PBEsol ΔSCF on r²SCAN+rVV10 geometries gives an F atom (bonded to Sn; one of 2 alike) of intact adsorbed SnF4 on hydroxylated α-Al2O3(0001), with 15.3 bridging OH per nm² (coverage 0.73 per nm²) (remark: not checked against measurements; at best metastable, as a reacted form is lower; a bond of the surface opens) a F 1s BE shift (reference: F attached to Sn in SnF4 vapor) of -4.72 eV.

r²SCAN+rVV10 gives Ru(EtCp)2 adsorbed on bare W(110) (coverage 0.88 per nm², intact) (remark: partly dissociated, with a bond stretched by over 18%) an adsorbate charge state from Bader charge analysis (net charge, electron gain negative) of -1.74 e and a Φ(with adsorbate) − Φ(without adsorbate) of -1.71 eV.

DFT-PBEsol gives interstitial carbon (C(i)) diffusion in HfZrO4 [Pc, no. 7] (an ordered alloy, path: the lowest for long-range travel along one line, charge -2) (remark: a rival form or path lies close; not checked against measurements) a lowest principal value of the migration dipole tensor, P_saddle − ⟨P_ground⟩ with the ground state averaged over its orientations (positive when it dilates the lattice) of -12.3 eV, a second-largest eigenvalue of the migration dipole tensor P_sad − ⟨P_gs⟩, ground state averaged over its orientations, positive sign for dilation of -4.5 eV and a largest eigenvalue of ΔP_ij = P_ij(saddle) − ⟨P_ij(ground state)⟩ averaged over orientations (positive for lattice expansion) of 6.9 eV.

r²SCAN+rVV10 predicts that Cu3 adsorbed on the α-cristobalite SiO2(101) surface with 4.9 Si-H groups per nm² (remark: this method missed its lab check; reactions weren't searched for, so a lower one may exist) has an energy of the surface-bond-breaking configuration relative to the lowest-energy intact configuration of -0.73 eV.

B2GP-PLYP-D3(BJ)//ωB97X-D3(BJ) predicts that the gas-phase dissociation GeCl3(OMe) → GeCl2(OMe) + Cl (remark: not checked against measurements) has a BDE at 0 K of 3.87 eV.

RPBE on r²SCAN geometries predicts that tungsten diffusion by exchange with a vacancy in Ti2CN [I41/amd, no. 141] (ordered-alloy cell, substitutional defect at Ti as a complex with a Ti monovacancy) (remark: not checked against measurements; activation energies built on it missed their lab check) has an activation energy for migration in the [100] direction of 4.58 eV, an upper bound on the migration barrier for three-dimensional diffusion of 5.12 eV and a peak energy of the highest impurity–vacancy exchange step, measured from the most strongly bound impurity–vacancy pair of 4.58 eV.

PBE0-D4//rev-vdW-DF2 gives gaseous ZrC10H30N6Si in the saturated vapor over solid Zr2(C6H18N4Si)2(NMe2)4 (C6H18N4Si has SMILES CN(C)[Si]([N-2])(N(C)C)N(C)C) (crystal of discrete molecules packed in C2/c, 2 f.u. in the primitive cell) (remark: the same calculation in rev-vdW-DF2 missed its lab check on differences between like compounds; melting and decomposition are ignored; this method overstates metal-organics' vapor pressures, on average over tenfold) a mole fraction at the temperature giving a vapor pressure of 1 Torr of 1.8e-18.

a collision-limit estimate on PBE0-D3(BJ) gives the gas-phase reaction IrCp(CO)(CNMe) → IrCp(CO) + CNMe (CNMe: methyl isocyanide) (remark: not checked against measurements; a ground state's spin is unsure) a common logarithm of an upper bound on the high-pressure-limit rate constant in s⁻¹ at 200 °C of -14.2, a common logarithm of an upper bound on the high-pressure-limit rate constant in s⁻¹ at 300 °C of -8.5 and a common logarithm of an upper bound on the high-pressure-limit rate constant in s⁻¹ at 400 °C of -4.5.

PBE0-D3(BJ) predicts that the gas-phase reaction W(CO)5(PMe3) → W(CO)4(PMe3) + CO (remark: this method missed its lab check) has a BDE at 298 K of 205.4 kJ/mol and a reaction entropy at 298 K and 1 bar of 154 J/(mol K).

r²SCAN on HSE06 geometries gives a vacancy of C in 4H-SiC [P63mc] (4H polytype, charge +1, spin 1/2, on the quasi-cubic site of C, about Cs symmetry, nucleus: Si with 3 C at 1.85 to 1.90 Å, with the most spin) a spin density integrated over the atom's Voronoi cell of 0.192 electrons.

a collision-limit estimate on CCSD(T)//PBE0-D3(BJ) predicts that the gas-phase reaction Mo(C4H6)(CO)4 → Mo(C4H6)(CO)3 + CO (C4H6: butadiene) (remark: not checked against measurements) has a common logarithm of an upper bound on the high-pressure-limit rate constant in s⁻¹ at 200 °C of 4.1, a common logarithm of an upper bound on the high-pressure-limit rate constant in s⁻¹ at 300 °C of 6.5 and a common logarithm of an upper bound on the high-pressure-limit rate constant in s⁻¹ at 400 °C of 8.2.

rev-vdW-DF2//r²SCAN+rVV10 predicts that the reaction MoCp2H2 → MoH(C5H5)2* + H* (MoCp2H2 = bis(cyclopentadienyl)dihydridomolybdenum) at a full inhibitor layer of bis(dimethylamino)dimethylsilane (bound by SiMe2(NMe2)2 → SiC6H17N2* + ½ H2; 2.0 per nm²) on clean (110) surface of molybdenum (1.54 nm² surface unit cell) (remark: not checked against measurements; from a constrained structure, not a true saddle; the inhibitors move aside, over an unknown barrier; the top may be a constrained point on the way into the layer) has an apparent barrier (transition state vs. separated reactants) of 0.98 eV and an E_TS(inhibited) − E_TS(uninhibited), each at its best site of 3.89 eV.

HSE06 ΔSCF on r²SCAN geometries predicts that an In atom (with a share of the trapped electrons; neighbours O at 2.10, 2.17, 2.20 and 2.47 Å; nearest metal In at 2.86 Å; 2.66 Å from the defect) at interstitial H (charge -1; as a hydroxyl; nearest metals Ga at 2.4 Å, Ga at 2.5 Å, In at 2.7 Å, Ga at 2.8 Å and In at 3.0 Å) in amorphous indium gallium oxide with an atomic In:Ga ratio of 3:1 (remark: not checked against measurements; a learned potential made the glass; it may ionize in a larger cell; metals trap two of the electrons, and in HSE06 such forms are almost never as stable as charge +1; includes a lasting rearrangement of the glass; without the cell's charged background, about 0.2 eV higher per unit of positive charge) has a core-electron binding energy shift ΔCEBE of In 3d from the In mean in the defect-free film of -0.56 eV.

DFT (r2SCAN) gives an interstitial bromine atom in Ir [Fm-3m, no. 225] (in equilibrium with HBr and H2 at 1 bar each, compound phases excluded) (remark: not checked against measurements; the small cell strains the interstitial, raising its energy) a log₁₀ c_eq (dissolved Br atoms per host atom, T = 100 °C) of -162.4, a log₁₀ c_eq (dissolved Br atoms per host atom, T = 400 °C) of -92.6 and a log₁₀ c_eq (dissolved Br atoms per host atom, T = 800 °C) of -60.2.

r²SCAN+rVV10 gives a top In atom (originally bonded to 6 F) carrying 3 NMe2 (the surface has 3 F fewer) on InF3(01-12) (1.17 nm² cell) (remark: a state may be metastable) a Bader charge of the In atom of 1.85 e, a net Bader charge of all ligands of -1.20 e, a Δz(In), outward positive of 1.93 Å, a shortest In-surface bond distance, d_min of 2.22 Å and a number of bonds still linking the In atom to the surface of 1.

ωB97X-D3(BJ) predicts that the gas-phase protolysis RhH(CO)4 + HCOOH → Rh(HCOO)(CO)4 + H2 has an entropy of reaction at 298 K and 1 bar of -38.1 J/(mol K) and a vibrational zero-point term in Δ_rH of -21.2 kJ/mol.

DFT (LDA) predicts that perovskite SrTiO3 with 2 Na substituting for Sr and 1 O vacancy per 4 formula units (lowest-energy config. found, stress = 0, SG Cm, pseudocubic a ≤ b ≤ c) (remark: not checked against measurements) has a unit-cell edge length a of 3.709 Å, a b of 3.860 Å, a unit-cell dimension c of 3.967 Å, a V_f.u. of 56.71 Å^3, a mean interoctahedral B–X–B bond angle of 156.0 degrees and a largest absolute difference between a cell angle and 90° of 2.9 degrees.

harmonic transition-state theory on r²SCAN+rVV10//rev-vdW-DF2 gives the reaction Al(acac)Cl2* → Al(acac)Cl* + Cl* on Al-terminated θ-CuAl2(001) (acac: acetylacetonate) (remark: the same calculation in rev-vdW-DF2 missed its lab check on barriers; the surface itself rearranges) a common logarithm of the rate constant of the back reaction in s⁻¹ per site, at 300 °C and unit coverages of 10.0.

transition-state theory on optB88-vdW//r²SCAN+rVV10 gives the reaction Mo(NMe2)4 → C8H23MoN4* + H* (by C-H scission; Mo(NMe2)4 = tetrakis(dimethylamido)molybdenum) on clean C54-TiSi2(001) (lateral cell area 1.57 nm², under 10 Pa of gas) (remark: r2SCAN+rVV10 missed its lab check on sticking probabilities; other bonds change too; the slab has a lower form) an activation energy for reaction out of the adsorbed state from the Arrhenius equation at 250 °C of 0.60 eV, a log10 of the first-order rate constant for reaction of the adsorbed species, in s⁻¹, at 250 °C of 6.5, a log10 of the backward rate constant (s⁻¹) at 250 °C of 11.2 and a log10 of the reaction probability per surface collision at 250 °C of 0.0.

harmonic transition-state theory on r²SCAN+rVV10//rev-vdW-DF2 predicts that the reaction Ti(HN(CH3)2)(N(CH3)2)N* → Ti(N(CH3)2)N* + HN(CH3)2* on N/Ti-terminated TiN(100) (remark: the same calculation in rev-vdW-DF2 missed its lab check on barriers) has a log10(k_f/s⁻¹) at 200 °C of 1.7, a log10(k_f/s⁻¹) at 300 °C of 3.7, a log10(k_f/s⁻¹) at 400 °C of 5.0 and a common logarithm of the rate constant of the back reaction in s⁻¹ per site, at 300 °C and unit coverages of 8.0.

PBE0-D3(BJ) predicts that gaseous Mg(triaz)2 (triaz: 1,3-diisopropyltriazenido) has a d(Mg-N), centre to ligand of 2.059 Å, an IAO partial charge of the central Mg atom of 1.45 e and a net Bader charge on the Mg center of 1.71 e.

BEEF-vdW on rev-vdW-DF2 geometries gives an ordered monolayer of the thiol C11H24S (R-SH → RS* + H*, R = undecyl, H* on a surface anion) on uncoated Cu2O(111) substrate (surface density 4.84 molecules per nm², 3 in each cell) (remark: not checked against measurements; a non-stoichiometric surface may be more stable; the molecules pull a cation off the surface, and may etch it) a reaction energy per molecule relative to the uncoated surface and gas-phase molecules (negative = favorable) of -2.11 eV.

DFT (LDA) gives polar orthorhombic (Pca21) HfO2 with Y on 6.25% of the cation sites, compensating vacancies on 1.56% of the O sites and uncompensated vacancies on 1.56% of the O sites (stress-free, one quasi-random Hf30Y2O62 cell, uniform polarization reversal through the tetragonal structure) (remark: the same calculation in r2SCAN+rVV10 missed its lab check; real films switch at far lower fields) a theoretical intrinsic coercivity from the steepest slope of the polarization-reversal path, forward of 13.9 MV/cm and an intrinsic coercive field from the maximum slope of the switching path, backward of 12.2 MV/cm.

r²SCAN+rVV10 predicts that t-phase ZrO2 (space group P42/nmc) with 6.25 cation% Si (in-plane lattice fixed to the polar phase's (001) plane at +1% biaxial strain, most stable orientation of this phase, one Zr30Si2O64 special quasirandom structure) (remark: not checked against measurements; the tetragonal cell is distorted, and is tetragonal only on average) has an average high-frequency dielectric constant ε_∞ of 4.90.

scalar-relativistic PBE0 predicts that the Na + I system (two neutral atoms in free space) (most stable electronic state found, E = 0 for the dissociated atoms) (remark: not checked against measurements) has an interaction energy ΔE_int at 1.1 Å of 65.12 eV, an interaction energy ΔE_int at 1.2 Å of 43.58 eV, an interaction energy ΔE_int at 1.3 Å of 29.86 eV, an interaction energy ΔE_int at 1.4 Å of 20.68 eV, an interaction energy ΔE_int at 1.5 Å of 14.21 eV and an interaction energy ΔE_int at 1.6 Å of 9.451 eV.

hybrid DFT (HSE06) predicts that a Ge vacancy near the interface of pseudomorphic Si0.75Ge0.25 on Si(001) (distance into Si0.75Ge0.25 from interface 1: 7.6 Å, first coordination shell of 2 Ge and 2 Si) (remark: one site in one model; a nearby site is lower; a lower state of another sort isn't counted; this method missed its lab check; includes rebonding) has a vertical trap level above E_V of Si0.75Ge0.25, charge state -1 → -2 of 0.98 eV, an energy gained by relaxing the defect in charge state -2 from the geometry of charge state -1 of 0.41 eV, a vertical trap level above E_V of Si0.75Ge0.25, charge state -2 → -1 of 0.40 eV, an energy gained by relaxing the defect in charge state -1 from the geometry of charge state -2 of 0.18 eV and a mass-weighted displacement ΔQ between charge states -1 and -2 of 7.3 amu^½ Å.

LC-ωPBE-D3(BJ)/SMD//B3LYP-D4 with no outer waters gives the aqueous conversion of [YF2(H2O)6]⁺ (dodecahedral, singlet) to [YF2(H2O)7]⁺ (capped square antiprismatic, singlet) (water in the balanced reaction taken as liquid) (remark: not checked against measurements) a change in standard Gibbs free energy at 25 °C of 26.9 kJ/mol.

DFT (r2SCAN) predicts that a free-standing 0.59 nm thick (001) film of NbAs [I41md] (4 atomic layers, unlike faces with the top one Nb-terminated, with 8.3 O atoms/nm² adsorbed in an ordered layer on the top face, 300 K, current along the more conductive in-plane <100> axis) (remark: not checked against measurements) has a Sharvin conductance per unit width of 3.59 G₀/nm, a specific ballistic conductance G_b/A of 0.472 ×10¹⁵ S/m², a specific ballistic conductance (G/A) divided by its bulk value of 9.36 and a conductivity relative to bulk at the same constant relaxation time of 9.03.

harmonic transition-state theory on RPBE//rev-vdW-DF2 predicts that the reaction CHCHC(C(C)(CH))CHCHC* → CHCHCCHCHC* + CHCC* on Ru(10-11) has a log10(k_f/s⁻¹) at 200 °C of 3.0, a log10(k_f/s⁻¹) at 300 °C of 4.9, a log10(k_f/s⁻¹) at 400 °C of 6.2 and a common logarithm of the rate constant of the back reaction in s⁻¹ per site, at 300 °C and unit coverages of -3.0.

r²SCAN on HSE06 geometries gives Re on Ga's site in InGaZnO4 [P2/m] (Ga and Zn ordered in rows, charge +3, spin 1/2, about Cs symmetry, nucleus: Re with 5 O at 1.79 to 2.08 Å, part of the defect and with the most spin) (remark: transition-metal guests' couplings missed their lab check; the orbital term is left out, and may be large) an axial ¹⁸⁷Re hyperfine coupling b (A∥ = a + 2b) of -201 MHz.

DFT (r2SCAN) gives the F_O defect in a-In-Ga-O (In/Ga = 2/1) (charge -1, as a fluoride ion, with two electrons trapped near it, with F bonded to Ga at 2.01 Å, In at 2.26 Å) (remark: a learned potential made the glass; in a larger cell the conduction band may take its electrons) a highest harmonic wavenumber of the defect with the host atoms frozen of 358 cm⁻¹ and a net atomic charge of that F from Bader analysis of -0.81 e.

r²SCAN-D4//ωB97X-D3(BJ) gives dissociative ionization of gas-phase MoBr(CO) by electron impact to give Mo(CO)⁺ + Br + 2e⁻ (remark: not checked against measurements) a thermochemical threshold E_th(0 K) of 10.86 eV.